First-principles data

- InGaZnO4 in P2/m, Co on Ga's site, Ga and Zn ordered in rows, charge -1, spin 3/2, about Cs symmetry, nucleus: O with 1 Ga at 1.85 Å, 2 Zn at 1.96 Å and 1 Co at 2.26 Å, 2.26 Å from the atom with the most spin: r2SCAN on HSE06 geometries (remark: in a test radical the isotropic part was over 25% off the all-electron value) ¹⁷O hyperfine coupling (Axx + Ayy + Azz)/3 -9.48 MHz, A_dip(¹⁷O) (A∥ = A_iso + 2A_dip) -2.84 MHz
- α-Al₂O₃ in R3̄c, Zn–Y complex (ZnAl–YAl), charge 0, spin 1/2, about C1 symmetry, nucleus: O with 4 Al at 1.86 to 2.00 Å, 2.48 Å from the atom with the most spin: hybrid DFT (HSE06) ¹⁷O hyperfine coupling (Axx + Ayy + Azz)/3 -12.6 MHz, A_dip(¹⁷O) (A∥ = A_iso + 2A_dip) -14.3 MHz, local spin population from Voronoi analysis 0.080 electrons, Ns↑ − Ns↓ in the atom's PAW sphere 0.002 electrons, p-orbital spin population in the atom's PAW sphere 0.071 electrons
- monoclinic Ga₂O₃, Hg substituting for Ga (HgGa), charge 0, spin 1/2, on the Ga site with 6 O at a mean 2.00 Å, about C1 symmetry, nucleus: O with 3 Ga at 1.87 to 2.10 Å and 1 Hg at 2.23 Å, 2.23 Å from the atom with the most spin: hybrid DFT (HSE06) ¹⁷O hyperfine coupling (Axx + Ayy + Azz)/3 -40.5 MHz, A_dip(¹⁷O) (A∥ = A_iso + 2A_dip) -24.4 MHz, quadrupolar coupling constant χ of oxygen-17 -2.44 MHz, nuclear quadrupole coupling asymmetry η 0.69, local spin population from Voronoi analysis 0.141 electrons, Ns↑ − Ns↓ in the atom's PAW sphere 0.006 electrons
- α-quartz GeO₂, H–F complex (Hᵢ–F_O), charge +1, spin 1/2, about C1 symmetry, nucleus: O with 2 Ge at 1.74 to 1.76 Å, 3.24 Å from the atom with the most spin: DD-PBE0 on HSE06 geometries (remark: this charge is never the stable one) ¹⁷O hyperfine coupling (Axx + Ayy + Azz)/3 -10.9 MHz, A_dip(¹⁷O) (A∥ = A_iso + 2A_dip) -2.14 MHz, quadrupolar coupling constant χ of oxygen-17 -7.55 MHz, local spin population from Voronoi analysis 0.019 electrons
- MgO in Fm-3m, N on O's site next to Na on Mg's site, charge +3, spin 1/2, about C1 symmetry, nucleus: O with 5 Mg at 2.02 to 2.14 Å and 1 Na at 2.27 Å, 2.47 Å from the atom with the most spin: DD-PBE0 on HSE06 geometries ¹⁷O hyperfine coupling (Axx + Ayy + Azz)/3 -14.1 MHz, A_dip(¹⁷O) (A∥ = A_iso + 2A_dip) -10.5 MHz, quadrupolar coupling constant χ of oxygen-17 1.24 MHz, local spin population from Voronoi analysis 0.059 electrons
- cubic Y2O3 in Ia-3, Hf on Y's site next to a vacancy of Y, charge -1, spin 1/2, on the Y site with 6 O at a mean 2.28 Å and the Y site with 6 O at a mean 2.28 Å, about C1 symmetry, nucleus: O with 3 Y at 2.14 to 2.21 Å, 3.18 Å from the atom with the most spin: r2SCAN on HSE06 geometries (remark: this charge is never the stable one; in a test radical the isotropic part was over 25% off the all-electron value) ¹⁷O hyperfine coupling (Axx + Ayy + Azz)/3 -6.23 MHz, A_dip(¹⁷O) (A∥ = A_iso + 2A_dip) -6.90 MHz
- tetragonal HfSiO₄ in I4₁/amd, vacancy–P complex (VO–PSi), charge 0, spin 1/2, about Cs symmetry, nucleus: O with 1 P at 1.64 Å and 2 Hf at 2.14 to 2.24 Å, 4.3 Å from the atom with the most spin, mean of 2 alike: PBEsol on HSE06 geometries (remark: this charge is never the stable one) ¹⁷O hyperfine coupling (Axx + Ayy + Azz)/3 -36.7 MHz, A_dip(¹⁷O) (A∥ = A_iso + 2A_dip) -4.19 MHz, quadrupolar coupling constant χ of oxygen-17 -4.38 MHz, local spin population from Voronoi analysis 0.030 electrons
- cassiterite (SnO₂), W substituting for Sn (WSn), charge +1, spin 1/2, about D2h symmetry, nucleus: O with 3 Sn at 2.06 to 2.08 Å, 3.8 Å from the atom with the most spin, mean of 4 alike: DD-PBE0 on HSE06 geometries (remark: sensitive to the k-mesh) ¹⁷O hyperfine coupling (Axx + Ayy + Azz)/3 -7.50 MHz, A_dip(¹⁷O) (A∥ = A_iso + 2A_dip) -1.22 MHz, quadrupolar coupling constant χ of oxygen-17 6.70 MHz, local spin population from Voronoi analysis 0.007 electrons
- HfZrO4 in Pc, Mg on Hf's site next to Ta on Hf's site, polar orthorhombic phase, Hf and Zr in alternate (001) planes, charge 0, spin 1/2, about C1 symmetry, nucleus: O with 2 Hf at 2.02 to 2.21 Å and 1 Zr at 2.17 Å, 2.62 Å from the atom with the most spin: hybrid DFT (HSE06) ¹⁷O hyperfine coupling (Axx + Ayy + Azz)/3 -11.9 MHz, A_dip(¹⁷O) (A∥ = A_iso + 2A_dip) -10.9 MHz, quadrupolar coupling constant χ of oxygen-17 1.90 MHz, nuclear quadrupole coupling asymmetry η 0.59, local spin population from Voronoi analysis 0.061 electrons, Ns↑ − Ns↓ in the atom's PAW sphere 0.002 electrons
- HfO2 in Pca21, Ti on Hf's site next to interstitial H, charge +2, spin 1/2, about C1 symmetry, nucleus: O with 1 Ti at 1.89 Å and 2 Hf at 2.23 to 2.55 Å, 2.23 Å from the atom with the most spin: DD-PBE0 on HSE06 geometries (remark: the electron may be partly the host's own) ¹⁷O hyperfine coupling (Axx + Ayy + Azz)/3 -47.8 MHz, A_dip(¹⁷O) (A∥ = A_iso + 2A_dip) -71.9 MHz, quadrupolar coupling constant χ of oxygen-17 -6.60 MHz, local spin population from Voronoi analysis 0.454 electrons
- low quartz (SiO₂), Tc substituting for Si (TcSi), charge -1, spin 2, about C2 symmetry, nucleus: O with 1 Si at 1.57 Å and 1 Tc at 1.93 Å, 1.93 Å from the atom with the most spin, mean of 2 alike: PBEsol on HSE06 geometries ¹⁷O hyperfine coupling (Axx + Ayy + Azz)/3 -6.41 MHz, A_dip(¹⁷O) (A∥ = A_iso + 2A_dip) 2.25 MHz, quadrupolar coupling constant χ of oxygen-17 -3.39 MHz, local spin population from Voronoi analysis 0.181 electrons
- wurtzite AlN in P6₃mc, Ti–O complex (TiAl–ON), charge +1, spin 1/2, about Cs symmetry, nucleus: O with 3 Al at 1.90 to 1.93 Å and 1 Ti at 2.10 Å, part of the defect, 2.1 Å from the atom with the most spin: DD-PBE0 on HSE06 geometries ¹⁷O hyperfine coupling (Axx + Ayy + Azz)/3 -0.34 MHz, A_dip(¹⁷O) (A∥ = A_iso + 2A_dip) -3.39 MHz, quadrupolar coupling constant χ of oxygen-17 1.30 MHz, local spin population from Voronoi analysis 0.033 electrons
- hexagonal La₂O₃ in P3̄m1, H–Y complex (Hᵢ–Y_La), charge 0, spin 1/2, about Cs symmetry, nucleus: O with 1 Y at 2.24 Å, 3 La at 2.38 to 2.46 Å and 1 H at 2.56 Å, 2.56 Å from the atom with the most spin: r2SCAN on HSE06 geometries (remark: this charge is never the stable one; in a test radical the isotropic part was over 25% off the all-electron value) ¹⁷O hyperfine coupling (Axx + Ayy + Azz)/3 -10.2 MHz, A_dip(¹⁷O) (A∥ = A_iso + 2A_dip) -7.03 MHz
- monoclinic ZrO₂, Sc–N complex (ScZr–NO), charge -1, spin 1/2, on the O site with 4 Zr at a mean 2.21 Å, about C1 symmetry, nucleus: O with 3 Zr at 2.13 to 2.25 Å and 1 Sc at 2.20 Å, 2.75 Å from the atom with the most spin: hybrid DFT (HSE06) (remark: this charge is never the stable one) ¹⁷O hyperfine coupling (Axx + Ayy + Azz)/3 -9.69 MHz, A_dip(¹⁷O) (A∥ = A_iso + 2A_dip) -5.00 MHz, quadrupolar coupling constant χ of oxygen-17 -0.79 MHz, nuclear quadrupole coupling asymmetry η 0.89, local spin population from Voronoi analysis 0.028 electrons, Ns↑ − Ns↓ in the atom's PAW sphere 0.001 electrons
- zinc-blende GaP, O–Mg complex (OP–MgGa), charge -1, spin 1/2, about Cs symmetry, nucleus: O with 2 Ga at 1.94 Å and 1 Mg at 2.00 Å, part of the defect, 2.89 Å from the atom with the most spin: hybrid DFT (HSE06) ¹⁷O hyperfine coupling (Axx + Ayy + Azz)/3 -128 MHz, A_dip(¹⁷O) (A∥ = A_iso + 2A_dip) -8.51 MHz, quadrupolar coupling constant χ of oxygen-17 -5.55 MHz, nuclear quadrupole coupling asymmetry η 0.83, local spin population from Voronoi analysis 0.094 electrons, Ns↑ − Ns↓ in the atom's PAW sphere 0.014 electrons